Computed values

compound	symmetry	functional	result
Ba3Pt2Zn4	C2/m	r²SCAN	Ba 5d PDOS at EF (states/eV/Ba atom) 0.94; Pt 5d PDOS at EF (states/eV/Pt atom) 0.18; Zn 3d PDOS at EF (states/eV/Zn atom) 0.007
Ba2MgScSe5	Cmc21	r²SCAN+rVV10	mean atomic volume 28.0 Å^3/atom